First-principles data

elpasolite Cs2NaLuF6 / SG4 / atomic volume 18.3 Å³ per atom
monoclinic Al4Se3Po2 in No. 12 / AM05 (remark: doubtful: it includes the strain energy of another functional's geometry) / formation energy -0.35 eV per atom
cubic ordered NiSn1.25Ge0.75 in No. 215, uniaxial strain ε = +2.4% along [001] / rMS-RPBEl / strain energy Es 4.097 meV/atom / uniaxial normal stress (compression negative) 3.085 GPa
B2 MgAg / PBEsol / DOS near EF (about ±0.4 eV) 0.292 states/eV per atom / highest Γ-point phonon frequency of the simulation cell 255.8 cm⁻¹
tetragonal LuScTi4Co6 in No. 139, under 2.5 GPa / PBEsol / atomic volume 13.4 Å³ per atom
tetragonal V2Al in No. 139 / MS-PBEl / DOS near EF (about ±0.2 eV) 0.864 states/eV per atom / mean Fermi velocity ⟨vF⟩ 2.838 10⁵ m/s
cubic Mg2AuAg in No. 225 / HSE06 / DOS near EF (about ±0.2 eV) 0.238 states/eV per atom / mean Fermi velocity ⟨vF⟩ 14.43 10⁵ m/s
rhombohedral V2CuC in No. 160 / r2SCAN+SOC / DOS near EF (about ±0.2 eV) 0.895 states/eV per atom / mean Fermi velocity ⟨vF⟩ 2.397 10⁵ m/s
tetragonal Ca2SeF2 in No. 139 / LDA / atomic volume 16.4 Å³ per atom
orthorhombic cadmium metatantalate (CdTa2O6) in No. 44 / r2SCAN / atomic volume 12.8 Å³ per atom
monoclinic Cs3K3BrCl2I3 in No. 8 / PBEsol / isotropic shear modulus μ (Hill approximation) 6.10 GPa / isotropic Young's modulus in the Voigt–Reuss–Hill (VRH) scheme 15.76 GPa / highest Γ-point phonon frequency of the simulation cell 117.4 cm⁻¹ / ΔE_mix vs. R3m CsKBrI and R3m CsKClI 0.949 meV/atom / VRH Poisson's ratio 0.292 / longitudinal acoustic velocity (polycrystalline average) 2.473 km/s
triclinic ordered MgAu2Se2.5S1.5 in No. 1 / PBEsol / effective mass of electrons 0.66 m₀